Computed values

rhombohedral GeSe | rev-vdW-DF2 | enthalpy of formation -0.3 eV/atom; vs measured: GeSe (Pnma): formation enthalpy -50.3 kJ/mol, or -0.26066 eV/atom (298.15 K)
hexagonal Na₃Sb(0001) slab, 4.8 Å thick | PBE | electron affinity χ 2.2 eV; vs measured: Na3Sb (hexagonal, P63/mmc): electron affinity 2.5 eV (n-type photocathode)
SnGeSi₂O₈ (#1) | PBEsol (remark: doubtful: the cell and its end members may not have kept one structure) | mixing energy relative to SnSiO₄ and GeSiO₄ in the P21 structure 10.76 meV per atom
NbSeSBr2 (P-1) | PET-OMat-S+D3(BJ) (machine-learned potential) | bulk elastic modulus 27 GPa
Sn₂Pb₂Se₃S (#139) | PET-OMAD-S (machine-learned potential) | Hill shear modulus 23.04 GPa | Hill-averaged Young's modulus 60.04 GPa | highest phonon frequency at q = 0 for the cell used in the calculation 143.8 cm⁻¹ | isotropic Poisson ratio (VRH) 0.303 | polycrystalline longitudinal sound velocity 3.376 km/s | transverse sound velocity vt of the polycrystalline aggregate 1.796 km/s
MnNb₂(0001) slab (#164), 11.4 Å thick | PBE (remark: doubtful) | surface energy γ 2.2 J m-2
Sn₂STe(010) slab (#8), 8.5 Å thick | PBEsol | surface energy γ 0.3 J m-2
AlScN₂(112̄0) slab (#166), 7.6 Å thick | PET-OMat-S (machine-learned potential) | surface energy γ 2.6 J m-2
LaLuO3 (Pnma) | PET-OMat-S (machine-learned potential) | atomic volume 15 Å3/atom
β-Ga₂O₃ (#12) | PBEsol | enthalpy of formation -1.9 eV/atom; vs measured: formation enthalpy -1080 kJ/mol (298 K)
Ti₂SiGe(010) slab (#187), 3.5 Å thick | PBEsol | E_vac − EF 4.5 eV
ZnMgO₂(112̄0) slab (#156), 4.9 Å thick | HSE06 | calculated bandgap energy 3.9 eV; vs measured: Mg0.5Zn0.5O (alloy): band gap 4.5 eV (film)
InHg₂(100) slab (#139), 5.5 Å thick | LDA (VWN) | N(E) within ~0.2 eV of EF 0.577 states/eV per atom
Mo2SeTe3 (P21/m), sheet, 1 layer | rev-vdW-DF2 (remark: doubtful) | IP 5.3 eV
Zn₂HgCdS₄ (#156), neutral vacancy on the zinc sublattice (VZn) (site 1 of 2), 32-atom simulation cell, +2.4% equibiaxial strain parallel to (0001) | AM05 | calculated largest gap near EF 1.179 eV | calculated energy of the lowest unoccupied state relative to the highest occupied state 0.000 eV
GaAlAsSb (R3m), (11-20) surface, 12.6 Å film | PBEsol | mean distance to the closest neighbouring atom 2.506 angstrom | separation of the film's two opposite outermost atomic planes 11.47 angstrom | shortest interatomic distance 2.438 angstrom